Computed values

Sc$_2$Ti$_2$Ge$_2$N in I4/mmm | r2SCAN | plasma frequency 2.51 eV | √⟨v_F²⟩ 2.30 ×10⁵ m/s | interconnect figure of merit ρλ 20.1 ×10⁻¹⁶ Ω m² | ħω_p,min 2.35 eV | ω$_p$,max 2.82 eV | best-axis ρλ 18.0 ×10⁻¹⁶ Ω m²
ordered Sn$_{0.75}$Ge$_{0.25}$Br$_2$ in R$\bar{3}$m, 119Sn Mössbauer effect | r2SCAN+rVV10 | chemical isomer shift of tin relative to SnO$_2$ or CaSnO$_3$ 4.27 mm/s | quadrupole splitting ΔE$_Q$ of Sn -0.19 mm/s | electric field gradient (EFG) V$_{zz}$ at tin nuclei 2.29 ×10²¹ V/m² | EFG asymmetry (Sn) 0.10
Ni$_5$Zn in C2/m | r2SCAN | E$_{form}$ -0.06 eV atom⁻¹
SrAg$_6$Ga$_4$ in P$\bar{6}$m2 | r2SCAN | stiffness coefficient c$_{11}$ 113 GPa | stiffness coefficient c$_{12}$ 76.8 GPa | stiffness coefficient c$_{13}$ 51.0 GPa | stiffness coefficient c$_{33}$ 116 GPa | stiffness coefficient c$_{44}$ 22.2 GPa
Am(BF4)3 in P63/m | r2SCAN | net spin moment 0.38 μ_B/atom
CsCd$_2$Zn$_2$As$_3$ in P4mm | r2SCAN+rVV10 | mean Bader charge on cesium atoms 0.77 e | mean Bader charge on cadmium atoms 0.47 e | mean Bader charge on zinc atoms 0.58 e | mean Bader charge on arsenic atoms -0.96 e
ScCoZn in P-62m | r2SCAN | Sc atomic magnetic moment μ(Sc) -0.12 μ_B
CsNpTiS4 in P-1 | r2SCAN+rVV10 | m$_e$* at 19° from the (010) plane normal 2.9 m0 | effective mass m$_n$* for electrons 18° away from the a axis 4.4 m0 | electron effective mass at 3° from the normal to the ab plane 8.4 m0
TiRhPtGa in I$\bar{4}$m2 | r2SCAN | absorptive part of the interband relative permittivity at 3 eV 24 | absorptive part of the interband relative permittivity at 5 eV 8.6
Sr$_2$PtAu$_2$ in C2/m | r2SCAN | volume-normalised absorption cross-section of a small spherical particle in water over 400–700 nm 19 μm²/μm³ | volume-normalised absorption cross-section of a small spherical particle in water over 700–1350 nm 10 μm²/μm³
BaCaTi$_2$N$_4$ in P4mm | r2SCAN | energy separation between the two highest valence bands 0.00 eV
Sr$_2$Pb$_2$CuFeO$_6$ in Pnc2 | r2SCAN + SOC | anisotropy constant K 0.29 MJ/m³ | MAE 0.34 meV per magnetic atom
SrCa$_2$Pd$_2$ in P4/mbm | r2SCAN | volume-normalised absorption cross-section of a small spherical particle in water over 400–700 nm 32 μm²/μm³ | volume-normalised absorption cross-section of a small spherical particle in water over 700–1350 nm 5.5 μm²/μm³
NdPdGa in Pnma | r2SCAN | density of states at the Fermi level 0.57 per eV per atom
LaIrCuIn5 in Imm2, 193Ir Mössbauer spectrum | r2SCAN | chemical isomer shift of Ir relative to iridium metal -0.20 mm/s
CoRhTe$_6$ in R$\bar{3}$ | r2SCAN | real part of the dielectric constant at a wavelength of 633 nm -0.55 | dielectric loss factor ε″ at 633 nm wavelength 30